Calculated properties

At the LDA level, carbon diselenide in P-3m1 shows a cell volume per atom of 15.7 Å³/atom.